Compound	Symmetry	Method	Remark	Enthalpy of mixing ΔH_mix from the Pmm2 end members In2Ga4PAs5 and Al2Ga4PAs5 [meV atom⁻¹]
Ga4InAlPAs5	#25	r2SCAN+rVV10	doubtful: it includes the strain energy of another functional's geometry	6.098